Computed values

CsHgNO3Cl2 (P63/mmc, #194) (-0.5% (10-10) biaxial strain) was studied in r2SCAN, where its electron effective mass equals 1.06 m_e.